Relaxed structures from a DFT study of these cases:
- an N dangling bond (backed by two Si) with O in place of the N near the interface of SiO2 on Si3N4
- an N dangling bond (backed by two Si) near the interface of SiO2 on Si3N4

They can include metastable forms and reference structures, such as a clean host or a free molecule. Learned potentials proposed many of the starting structures, and made any amorphous part.

A periodic cell (H10N80O76Si97, charge +1, net moment 1 μB), relaxed in HSE06:
263
Lattice="11.3 0 0 0 11.3 0 0.0291 0.0511 25.4063" pbc="T T T"
O 6.309 10.135 0.149
Si 6.873 8.617 0.245
Si 3.215 9.722 0.308
O 10.499 10.577 0.316
O 9.006 5.887 0.378
N 1.804 6.471 0.352
N 10.722 7.864 0.446
Si 9.648 2.235 0.679
O 4.998 5.927 0.805
N 4.199 8.364 0.822
N 1.678 9.263 0.884
O 11.078 2.954 0.96
Si 1.152 2.031 1.066
Si 6.117 4.793 1.072
N 3.773 11.136 1.098
N 8.297 3.066 1.251
Si 3.479 3.831 1.332
Si 5.5 10.895 1.284
Si 10.022 6.605 1.405
N 6.254 1.026 1.612
O 2.548 2.55 1.698
N 5.09 3.509 1.729
N 9.273 0.863 1.848
N 6.641 7.962 1.847
Si 10.634 11.113 1.865
Si 7.766 1.574 2.044
N 11.222 5.519 2.009
Si 1.546 6.142 1.971
N 0.665 0.892 2.224
N 2.728 4.968 2.348
N 7.118 5.262 2.421
Si 5.038 8.41 2.379
Si 1.313 9.194 2.577
Si 5.517 2.148 2.719
Si 8.035 3.864 2.744
N 5.205 10.048 2.81
Si 7.405 6.897 2.933
N 9.155 7.065 2.932
H 10.278 9.051 2.92
N 10.986 9.771 2.857
Si 3.757 11.016 2.89
N 1.491 7.548 3.083
N 7.09 2.531 3.389
Si 10.988 4.636 3.45
H 3.696 6.827 3.472
N 2.381 10.187 3.518
N 4.307 1.264 3.639
N 9.47 3.894 3.706
N 4.448 7.463 3.701
H 9.695 1.485 3.829
Si 0.7 1.706 3.833
N 0.87 3.44 3.755
Si 2.385 4.243 3.854
N 10.451 1.334 4.477
Si 9.699 6.751 4.56
N 6.878 7.209 4.608
N 2.437 5.672 4.735
N 11.185 6.003 4.658
Si 1.375 6.929 4.725
N 1.946 1.146 4.907
N 3.421 3.521 5.006
Si 3.517 1.858 5.108
Si 1.888 10.718 5.102
H 7.393 2.379 5.192
Si 5.26 7.151 5.179
N 8.56 5.518 5.314
Si 9.041 3.874 5.394
N 0.323 10.404 5.682
Si 10.283 0.305 5.777
N 9.274 7.791 5.869
N 8.03 2.651 5.95
Si 3.302 4.981 5.975
N 4.869 5.641 6.046
Si 7.819 6.854 6.007
N 1.867 7.709 6.208
N 3.075 10.146 6.237
H 10.891 4.92 6.266
N 8.913 10.687 6.268
H 5.546 10.661 6.449
N 5.085 8.261 6.535
N 10.172 4.281 6.601
N 4.173 1.533 6.684
Si 3.369 8.526 6.785
Si 9.303 9.109 6.917
Si 4.272 11.135 6.983
N 10.732 0.866 7.301
N 2.266 5.187 7.373
N 6.998 6.554 7.443
Si 0.357 10.652 7.385
Si 5.784 5.264 7.466
Si 7.442 2.479 7.557
N 6.054 3.541 7.657
Si 1.831 6.817 7.745
N 7.692 9.165 7.736
Si 7.965 10.906 7.745
N 6.777 0.872 7.918
Si 6.32 8.145 7.868
N 10.753 9.304 7.962
N 1.627 0.231 8.139
Si 4.654 2.548 8.088
N 0.551 3.194 8.226
Si 10.225 3.819 8.257
N 3.178 7.704 8.315
Si 0.523 1.516 8.399
N 8.913 2.734 8.49
Si 1.938 4.086 8.631
N 4.199 10.85 8.706
N 3.236 3.092 8.869
N 4.891 5.542 8.871
N 0.587 6.98 8.945
Si 5.644 0.378 9.244
N 8.875 11.182 9.17
Si 0.232 8.63 9.319
Si 2.578 10.986 9.44
Si 4.291 7.025 9.45
N 5.612 8.155 9.467
Si 9.403 1.476 9.577
N 10.193 4.915 9.557
H 5.249 4.987 9.639
N 5.072 1.87 9.702
N 1.675 9.568 9.868
N 11.087 1.308 9.957
H 9.336 4.915 10.091
N 1.677 4.836 10.164
Si 0.233 5.774 10.203
N 6.467 10.654 10.283
Si 3.544 2.313 10.415
N 2.394 1.014 10.659
Si 8.051 11.19 10.666
Si 5.867 9.149 10.848
N 10.888 8.712 10.907
N 8.438 1.587 10.967
N 3.837 6.505 11.03
H 8.8 7.098 10.972
Si 0.645 0.883 11.371
Si 2.904 5.034 11.355
Si 1.16 9.238 11.478
N 3.649 3.49 11.703
N 11.144 6.283 11.836
Si 9.948 7.563 11.761
O 7.062 8.76 11.909
N 4.473 9.18 11.908
N 8.714 10.762 12.21
Si 3.752 7.652 12.316
N 0.958 10.709 12.265
N 2.027 8.033 12.389
Si 9.087 1.178 12.481
N 10.786 1.616 12.582
O 2.201 5.432 12.773
O 5.583 4.749 12.919
Si 1.137 6.643 12.933
Si 7.437 9.967 12.982
N 6.09 11.077 13.012
Si 4.518 3.541 13.251
O 9.542 8.044 13.26
Si 4.617 10.253 13.312
O 3.273 11.135 13.506
O 8.04 1.65 13.649
O 5.408 2.25 13.581
N 4.633 7.062 13.743
Si 1.708 10.769 13.791
Si 6.512 1.157 13.943
Si 5.982 5.968 13.908
O 7.422 6.756 13.881
Si 0.11 1.901 14.131
O 1.169 3.108 14.205
O 0.809 6.925 14.501
Si 8.426 7.927 14.455
O 0.935 0.594 14.608
O 3.587 3.74 14.6
N 7.603 9.434 14.607
O 1.542 9.452 14.67
N 4.874 9.551 14.883
O 10.24 2.153 15.19
Si 4.51 7.929 15.237
O 6.166 5.165 15.312
O 6.422 0.523 15.446
Si 2.241 3.297 15.421
Si 1.521 8.052 15.451
Si 6.319 10.184 15.612
O 3.04 7.645 15.816
O 9.192 7.731 15.851
O 2.432 1.881 16.237
O 5.625 7.407 16.317
O 1.546 4.372 16.465
Si 6.338 5.984 16.694
Si 10.249 1.987 16.791
O 10.531 5.8 16.823
O 0.821 8.268 16.879
O 8.767 1.541 17.172
Si 9.329 6.81 17.176
O 6.194 9.968 17.224
O 0.104 0.973 17.261
O 7.844 6.142 17.265
Si 1.708 0.906 17.37
Si 0.222 4.665 17.399
O 10.585 3.37 17.512
O 1.985 10.585 17.489
O 5.516 5.144 17.758
Si 1.229 9.268 18.102
O 4.71 2.805 18.383
Si 7.993 1.788 18.556
O 7.304 3.253 18.602
O 9.662 7.555 18.591
Si 5.856 10.771 18.601
O 4.404 0.171 18.736
O 6.857 0.699 18.712
O 2.289 1.584 18.723
Si 5.832 3.918 18.742
O 11.11 9.721 18.744
O 0.589 5.08 18.902
Si 3.853 1.648 19.123
O 2.1 8.4 19.191
Si 9.982 8.857 19.522
O 9.064 1.495 19.721
O 8.564 9.578 19.774
O 6.041 9.834 19.918
O 5.757 4.625 20.186
O 3.845 6.564 20.215
Si 0.741 4.962 20.499
Si 2.509 7.466 20.471
O 3.932 2.102 20.672
O 1.838 3.799 20.736
Si 7.369 9.839 20.849
O 1.321 6.431 20.918
O 10.599 8.735 21.036
Si 4.844 5.607 21.082
Si 8.967 0.98 21.249
O 10.658 4.54 21.296
Si 3.14 3.232 21.506
O 7.663 11.318 21.497
O 10.231 0.049 21.625
O 2.874 8.445 21.723
O 8.964 2.395 22.047
O 3.994 4.535 21.959
O 5.792 6.522 21.996
O 7.262 8.706 22.008
Si 10.83 9.938 22.125
O 1.105 10.246 22.374
Si 10.042 3.543 22.456
O 2.667 2.456 22.82
Si 6.813 7.399 22.871
O 11.283 2.679 23.009
Si 2.181 9.195 22.961
O 8.095 6.489 23.291
O 10.125 9.431 23.492
Si 1.409 2.935 23.675
O 9.327 4.318 23.698
O 1.454 4.613 23.76
O 1.271 8.138 23.8
O 3.679 6.541 24.016
O 3.212 9.813 24.068
Si 8.334 5.357 24.434
N 6.118 7.777 24.401
Si 2.543 5.499 24.581
H 9.581 1.768 24.726
O 1.5 1.893 24.918
O 6.921 4.764 25.023
Si 4.707 7.163 25.135
Si 9.959 9.254 25.077
O 3.358 4.237 25.195
Si 1.078 7.985 25.387
O 8.448 8.876 25.379
